With RPBE at r2SCAN's lattice, we obtain for a pair made of a Si substitutional on Hf and an O monovacancy (Si_Hf–V_O) in o-hafnium oxide (space group Pca2₁, no. 29) (charge 0, at a 3-fold site of O, C1 symmetry, atom: the defect's Si, with 3 O as neighbours) an Einstein frequency along the stiffest axis (all other atoms fixed) of 432 cm⁻¹.
With HSE06, we obtain for a pair made of a S substitutional on N and a Ti substitutional on Al (S_N–Ti_Al) in wurtzite aluminum nitride (space group P6₃mc, no. 186) (charge 0, spin 1, about C3v symmetry, nucleus: Al with 4 N at 1.86 to 1.94 Å, 2.72 Å from the atom with the most spin, mean of 3 alike) (remark: the isotropic part lacks core polarization) a ²⁷Al isotropic hyperfine coupling constant of 1.75 MHz and a ²⁷Al anisotropic hyperfine constant b (A∥ = a + 2b) of 0.64 MHz.
Calculations on polar orthorhombic (Pca21) Hf0.5Zr0.5O2 with Ge on 6.25% of the cation sites and Ce on 6.25% of the cation sites (stress-free, one quasi-random Hf14Zr14Ge2Ce2O64 cell) with PBEsol (remark: not checked against measurements) yield a mean high-frequency relative permittivity of 5.46.
With RPBE on r2SCAN+rVV10 geometries, we obtain for a shorted capacitor of polar (Pca21) Hf0.5Zr0.5O2 (111) between Ru(0001) electrodes (6 cation planes thick, ordered alloy, hcp Ru strained to fit the film, abrupt single-domain model, polarization counted from cubic fluorite, with Hf in place of all the outermost cations at its top interface, polarized toward the top interface) (remark: not checked against measurements) a change in the top electron barrier on going from the stoichiometric to the off-stoichiometric interface of -0.11 eV.
With PBEsol, we obtain for an isolated Ag adatom at a close-packed step edge of Nb(110) (remark: the same calculation in r2SCAN+rVV10 missed its lab check on barriers) an activation energy for adatom hopping on the upper terrace of 0.270 eV, a diffusion barrier for hopping along the lower step edge of 0.279 eV, an interlayer hopping barrier E_a, upper step edge → lower terrace of 0.531 eV, a saddle-point energy for hopping down the step relative to the terrace-diffusion saddle point of 0.393 eV, a push-out barrier for step descent, from the upper edge of 1.028 eV and an excess energy of the exchange-descent transition state over the terrace-diffusion transition state of 0.890 eV.
With optB86b-vdW on r2SCAN geometries, we obtain for a substitutional Ni dopant (Ni_W) in tungsten (W) (space group Pm-3n, no. 223) (energetically preferred site among the inequivalent ones) (remark: not checked against measurements) a dissolution energy of Ni, referenced to bulk Ni of 0.49 eV.
With HISS, we obtain for a normal Si-Si bond with 2 extra F atoms near the interface of SiO₂ on the (001) face of Si₀.₇₅Ge₀.₂₅ strained to Si (distance from interface 1 into the Si₀.₇₅Ge₀.₂₅: 1.5 Å) (remark: one site in one model; a metastable level in HSE06; includes a wider rearrangement of the stack; the same calculation in HSE06 missed its lab check) a trap energy E_T − E_V for the +2/+1 transition, with respect to the Si₀.₇₅Ge₀.₂₅ valence band of 0.10 eV.
With PBEsol, we obtain for potassium tantalate (KTaO₃) (space group Pm-3m, no. 221) (cubic perovskite, uniaxial tensile stress along [110], all other stress components zero) (remark: the same calculation in r2SCAN missed its lab check; in r2SCAN an instability sets in before the peak) an ideal tensile strength (ITS, first local maximum in true stress) of 59.0 GPa.
With HSE06, we obtain for Ga on Al's site next to N on O's site in theta-Al2O3 (space group C2/m) (charge 0, spin 1/2, on the Al site with 4 O at a mean 1.77 Å and the O site with 3 Al at a mean 1.79 Å, about C1 symmetry, nucleus: O with 3 Al at 1.76 to 1.88 Å, 2.9 Å from the atom with the most spin) a ¹⁷O A_iso of -4.14 MHz, an anisotropic ¹⁷O hyperfine coupling constant b (A∥ = a + 2b) of -3.79 MHz, a nuclear quadrupole coupling constant of ¹⁷O of 3.68 MHz, an EFG asymmetry (V_xx − V_yy)/V_zz of 0.33, a site spin magnetisation (Voronoi-cell integration) of 0.021 electrons and a net s-electron spin within the atom's projector augmented-wave sphere of 0.001 electrons.
With HSE06, we obtain for an intact Si-Si bond near the interface of SiO₂ atop strain-relaxed Si₀.₅Ge₀.₅(001) (0.7 Å into the Si0.5Ge0.5 from interface 2, total charge +1, reaction: Si-H-Si → Si-Si + H on a nearby anion) (remark: one path at one site in one model; not checked against measurements) a forward reaction barrier of 1.83 eV.
Calculations on a substitutional Re dopant (Re_Ge) in diamond-cubic germanium (space group Fd-3m, no. 227) (ground-state structure at each charge state q) with r²SCAN (remark: one charge would lose its carrier to a band) yield an E(0/-) - E_VBM of -0.05 eV, a pressure coefficient of ε(0/-1) − E_V of -5 meV/GPa and a pressure coefficient of the (0/-1) transition level relative to the conduction band, as depth below the CBM of 51 meV/GPa.
Calculations on the reaction SiCl2N(C(CH3)(NCH3))(CH3)* → SiClN(C(CH3)(NCH3))(CH3)* + Cl* on Co/Si-terminated CoSi2(110) with rev-vdW-DF2 yield a Si–Cl distance in the transition state, breaking bond of 2.24 Å, an abs(ν_imag) at the TS, rigid slab of 5 cm⁻¹, a q_Bader(ads) at the TS of -1.33 e and a ZPE correction to the forward barrier of -0.03 eV.